Calculated properties

a Si dangling bond (backed by two Si and one Ge) near the interface of SiO2 on Si0.75Ge0.25(110) strained to Si, 0.8 Å into the Si0.75Ge0.25 from interface 2, total charge 0, reaction: Si• + H2O → Si-OH + H | r2SCAN + harmonic transition-state theory (remark: one path at one site in one model; the bonds that change differ from those named; the released atom ends up bonded, not free; only H's modes are counted; no tunnelling; not checked against measurements) | k$_H$/k$_D$ for the reverse reaction at 125 °C: 2.0 | k$_H$/k$_D$ for the reverse reaction at 400 °C: 1.6
wurtzite gallium nitride, Zn$_{Ga}$–Sn$_{Ga}$ pair, lowest-energy configuration for each charge state | HSE06 hybrid DFT (remark: not checked against measurements) | ΔE^f (q = 0, hydrostatic, ΔV/V$_0$ = -1.5%): 151 meV | ΔE^f (q = 0, hydrostatic, ΔV/V$_0$ = +1.5%): -147 meV | formation energy at -2% (001) biaxial strain relative to the unstrained crystal, q = 0: 313 meV | formation energy at +2% (001) biaxial strain relative to the unstrained crystal, q = 0: -310 meV | ΔE$_{form}$ (-1% strain, uniaxial stress ∥ [100], q = 0, most stable orientation): 52 meV | ΔE$_{form}$ (+1% strain, uniaxial stress ∥ [100], q = 0, most stable orientation): -55 meV
the reaction Al(N(CH3)2)2(Cp)* → Al(N(CH3)2)2* + (Cp)* on Al/Cu-terminated θ-CuAl2(101) | RPBE//rev-vdW-DF2 (remark: this method puts whole depositions too far uphill; the surface itself rearranges) | energy change of the surface reaction, each species adsorbed on its own: -0.01 eV
O vacancy with added H near the interface of amorphous SiO$_2$ on β-Ga$_2$O$_3$(-201), 1.0 Å on the β-Ga$_2$O$_3$ side of interface 1 | r2SCAN meta-GGA (remark: one site in one model; not checked against measurements) | binding energy (positive if bound) relative to interstitial H 5.9 Å into the amorphous SiO2 (Fermi level at the CBM of β-Ga2O3): 1.01 eV
iridium oxide in P4$_2$/mnm, point defect Pd$_{Ir}$ | optB86b-vdW on r2SCAN geometries (remark: not checked against measurements) | solution energy of Pd relative to bulk Pd and bulk Ir: 1.35 eV
amorphous WO$_3$ network, reaction W-O + H2O → W-OH + H-O of one molecule with one W-O bond, site selected for a low-lying product state, W–O distance 1.84 Å, first shell of 4 O for the attacked W and 2 W for the leaving O, W–O–W = 122° | r2SCAN on r2SCAN+rVV10 geometries (remark: the same calculation in r2SCAN+rVV10 missed its lab check on reaction energies; a learned potential made the glass; its cells are open ones, with large voids; the search is unsure in glasses with a metal) | energy change on reaction, starting from the free gas and the gas-free glass (negative when favoured): -1.14 eV
amorphous oxide of Ga and Zn in the atomic ratio 1:1, Ga atom (with a share of the trapped electrons; neighbours O at 1.89, 1.92 and 1.96 Å; nearest metal Ga at 2.63 Å; 1.49 Å from the defect) at an O vacancy (charge 0; the missing O was bonded to 2 Ga and 1 Zn; nearest metals Ga at 1.5 Å, Ga at 1.6 Å, Zn at 2.3 Å, Zn at 3.3 Å and Ga at 3.6 Å) | r2SCAN ΔSCF (remark: not checked against measurements; a learned potential made the glass) | ΔBE(Ga 2p) relative to the Ga mean in the defect-free film: -0.04 eV
parallel bilayer of CdI2-type ZnCl2 on HfS2 midway between AbC AbC and AbC BcA stacking, bottom-up stacking notation, uppercase anions, strained into a commensurate 1×1 cell | DFT-LDA (remark: not checked against measurements) | ΔE$_{stack}$ vs. AbC AbC: 16.58 meV per unit cell | interlayer spacing d (between the facing atomic planes): 3.044 Å | potential step ΔV (upper minus lower vacuum): 102.8 mV